According to r2SCAN meta-GGA, La3BiO6 (Cmcm) has a magnetization M of 0.00 μ_B/atom.

At the r²SCAN+rVV10 level, Y2AuSn (Amm2) shows an average volume per atom of 25.7 Å^3/atom.

According to r2SCAN meta-GGA, Ba5Zn3Ga2Pb (P-6m2) has an E_f of -0.47 eV per atom.

At the r²SCAN, from the Fermi surface level, ZrNiIn (P-62m) shows a ⟨ħω_p⟩ of 2.56 eV.

According to HSEsol, Sr2CdO2Cl2 (C2/m) has a static k value of 12.6.

According to r2SCAN meta-GGA, the (001) surface of KLiP2O6 (C2/c) has a VBM depth below vacuum of 6.15 eV.

According to r²SCAN+U, Cu2NiO4 (C2/c) has a magnetization M of 0.00 μ_B/atom.

According to r²SCAN+rVV10, the (11-20) facet of SnGe7Te8 (R3m) has an E_surf of 0.46 J m-2.

According to r2SCAN meta-GGA, the (001) facet of TiTaSb (I4/mmm) has an E_surf of 0.82 J m-2.

At the r2SCAN meta-GGA level, TbNi6Ge4 (R-3m) (remark: 4f moments left out; the magnetic order is undecided) shows a magnetization M of 0.10 μ_B/atom.

At the Boltzmann equation in r²SCAN+rVV10 level, Pd(HF2)F4 (C2/c) (temperature: 300) shows a mean phonon Γ/ω (r2SCAN, 300 K) of 8.4 %.

According to AMSET without the carriers' screening of phonons (r²SCAN's bands fitted to HSE06's, with spin-orbit coupling), Ba4Au2O7 (P21/c) has a hole mobility at 600 K (AMSET) of 0.0 cm² V⁻¹ s⁻¹, a (S²σ)_max for hole doping (AMSET, T = 600 K) of 0.7 μW/(cm K²), a Seebeck coefficient calculated with AMSET at 600 K and a hole concentration of 10¹⁹ cm⁻³ of 541 μV/K, a dimensionless figure of merit at 600 K, optimized over hole concentration, for an assumed phonon thermal conductivity of 0.04, an AMSET hole mobility along the second-best axis at 600 K of 0.0 cm² V⁻¹ s⁻¹ and a hole POP scattering rate at 600 K (undoped crystal) of 1146.4 per ps.

At the Boltzmann equation in r²SCAN level, Li2CN2 (I4/mmm) shows a fraction of the phonon thermal conductivity carried by interband tunneling at room temperature (r2SCAN BTE) of 1.66 %, a max/min LTC anisotropy at room temperature (DFT-r2SCAN + BTE) of 1.19, a 300 K lattice thermal conductivity (LTC) in the lowest-κ direction from r2SCAN Boltzmann transport calculations of 13.67 W m-1 K-1, a r2SCAN BTE mode-averaged phonon linewidth normalized by frequency at room temperature of 1.74 %, a directionally averaged lattice thermal conductivity κ_L at room temperature from the r2SCAN phonon BTE of 15.39 W m-1 K-1 and an isotropically averaged lattice contribution to the thermal conductivity for a crystallite size of 20 nm at room temperature (DFT, r2SCAN) of 7 W m-1 K-1.

At the r2SCAN meta-GGA level, Cu2CdGeSeS3 (Cm) shows an average volume per atom of 20.5 Å^3/atom.

According to r²SCAN+DMFT at 600 K with no U on the anions, paramagnetic, at long wavelengths, CrPSe2S2 (C2/m) has a DMFT refractive index n in the long-wavelength limit of 2.92.

At the r²SCAN+rVV10 level, Ag8Se (I4/mmm) shows an average volume per atom of 17.4 Å^3/atom.

At the r2SCAN meta-GGA level, Zr3FeCo8 (P-4m2) shows a computed E_gap of 0.00 eV.

At the r²SCAN+rVV10 level, YSbSe3 (R3m) shows a mean free path above which phonons carry half of the heat at room temperature (Boltzmann transport, r²SCAN) of 34.8 nm and a relative weight of four-phonon processes in the scattering of heat-conducting phonons at room temperature (r2SCAN Boltzmann transport) of 6.9 %.

At the r²SCAN+rVV10 level, the (02-21) facet of Ga7Te10 (R32) shows an E_surf of 0.43 J m-2.

At the Boltzmann equation in r²SCAN+rVV10 level, Si3As4 (P-43m) shows a fraction of the phonon thermal conductivity carried by interband tunneling at room temperature (r2SCAN BTE) of 0.59 %, a max/min LTC anisotropy at room temperature (DFT-r2SCAN + BTE) of 1.00, a 300 K lattice thermal conductivity (LTC) in the lowest-κ direction from r2SCAN Boltzmann transport calculations of 20.43 W m-1 K-1, a r2SCAN BTE mode-averaged phonon linewidth normalized by frequency at room temperature of 0.44 % and a directionally averaged lattice thermal conductivity κ_L at room temperature from the r2SCAN phonon BTE of 20.43 W m-1 K-1.

According to r2SCAN meta-GGA, the (110) surface of PmMg (Pm-3m) has a WF of 3.49 eV.

According to HSE06 hybrid DFT, NdSc(PO4)2 (I-4m2) (remark: 4f levels left out) has a computed smallest direct gap of 6.05 eV and a computed band gap with SOC of 5.92 eV.

According to r2SCAN meta-GGA, LiSr3TaO6 (R-3c) has a compression modulus of 102 GPa.

At the r2SCAN meta-GGA level, the (10-11) facet of NaCa3IrO6 (R-3c) (remark: may be polar) shows an E_surf of 1.23 J m-2.

At the r²SCANh level, BaCdO2 (Pnma) shows a high-frequency relative permittivity of 4.36, a minimum optical phonon frequency at q = 0 of 51 cm-1 and a highest zone-centre phonon wavenumber with the longitudinal-optical (LO) correction of 497 cm-1.

According to r2SCAN meta-GGA, ScCuGa5 (P4/mmm) has an average volume per atom of 16.6 Å^3/atom.

At the r2SCAN meta-GGA level, Ti3W2MoB4 (Amm2) shows a compression modulus of 267 GPa.

At the anisotropic Eliashberg theory in r²SCAN level, Ho6BeS5 (C2/m) shows an anisotropic Eliashberg T_c (r2SCAN) of 0.0 K.

According to r2SCAN meta-GGA, the (211) facet of PdPt8 (I4/mmm) has an E_surf of 1.89 J m-2.

According to r²SCAN+rVV10, the (110) facet of La3Co2TlSn6 (Cmmm) has an E_surf of 1.03 J m-2.

At the r2SCAN meta-GGA level, Mn3Au5 (C2/m) shows a compression modulus of 126 GPa.

According to r2SCAN meta-GGA, Sr3Ga (P63/m) has a modulus of rigidity of 10 GPa and a modulus of elasticity in tension of 26 GPa.